Calculated properties

Compound	Symmetry	System	experiment	Method	Bulk elastic modulus [GPa]
Zn2BaSi2	No. 139	-	-	PET-OMAD-S (machine-learned potential)	66
half-Heusler RuNbSb	No. 216	-	-	PET-OMAD-S (machine-learned potential)	167
Heusler InPd2Y	-	-	-	DFT (PBEsol)	119
Au2PtSc3	No. 164	-	-	DFT-LDA	140
HgZnTe2	No. 115	-	-	DFT (PBEsol)	46
L11 CuNi	-	-	-	DFT (PBEsol)	199
indium(III) nitride (InN)	-	P = 3 GPa	InN (wurtzite, P63mc) at ambient pressure: bulk modulus = 140 GPa (300 K, adiabatic, derived from measured elastic constants)	DFT (PBEsol)	149
Zr3CN2	No. 139	-	-	DFT (PBEsol)	258
SnAuNa2	No. 216	-	-	PET-OMAD-S (machine-learned potential)	44
AuLi2Ge	No. 216	-	-	DFT (PBEsol)	72
wurtzite zinc(II) selenide	-	-	ZnSe (zincblende, F-43m): bulk modulus = 62 GPa (ultrasonic)	PET-OMAD-S (machine-learned potential)	64
CdZn2SeTe2	I-4m2	-	-	DFT (PBEsol)	51
palladium (Pd)	-	-	bulk modulus = 195 GPa	DFT (PBEsol)	205
antifluorite rubidium selenide	-	P = 2 GPa	-	DFT (PBEsol)	24
aluminum diboride (AlB2)	No. 191	-	bulk modulus = 170 GPa	PET-OMAD-S (machine-learned potential)	185
AlAgLi2	No. 216	-	-	PET-OMAD-S (machine-learned potential)	53